Computed values

GaAs (gallium arsenide) (No. 205), in the InAs lattice; DFT-PBE; Debye temperature from elastic constants: 253.3 K; vs observed: unstrained GaAs (cubic, F-43m): Debye temperature 345 K (300 K)
InAlB2N4 (Pm), +3% biaxial strain in the (010) plane, other dimensions held; DFT-PBE; calculated Eg: 0.2 eV
CuS (copper(II) sulfide) (No. 66); PET-OMat-S (machine-learned potential); structural energy difference relative to the P42/mmc form: -0.01 meV/atom
HfO₂ (hafnium oxide) (No. 136), in the TiO₂ lattice; GW (G0W0@PBE); calculated Eg (direct): 6.021 eV; vs observed: unstrained HfO2 (phase not stated): smallest direct gap 5.9 eV